{"formula": "h-BN", "case": "missing boron atom, at the measured lattice, charge -3", "xc": "DFT (r2SCAN)", "remark": "such values missed their lab check, which had only other elements", "initial-state B 1s binding-energy shift from the perfect crystal (mean over 2 atoms 2.5 Å from the defect's centre, the lower in value of 2 sorts there) [eV]": -2.25, "initial-state B 1s binding-energy shift from the perfect crystal (mean over 2 atoms 2.5 Å from the defect's centre, the higher in value of 2 sorts there) [eV]": -2.09, "initial-state B 1s binding-energy shift from the perfect crystal (mean over 2 atoms 2.6 Å from the defect's centre) [eV]": -2.29, "initial-state B 1s binding-energy shift from the perfect crystal (one atom 2.8 Å from the defect's centre) [eV]": -2.02, "initial-state B 1s binding-energy shift from the perfect crystal (mean over 2 atoms 2.9 Å from the defect's centre) [eV]": -2.51, "initial-state B 1s binding-energy shift from the perfect crystal (one atom 3.4 Å from the defect's centre) [eV]": -2.82}
{"formula": "cyclo[CH₂CH₂CH₂CH₂CH]* → cyclo[CH₂CH₂CH₂CHCH]* + H* on Ni(111)", "xc": "RPBE//rev-vdW-DF2", "remark": "not checked against measurements", "reaction energy (each species adsorbed separately) [eV]": -0.39}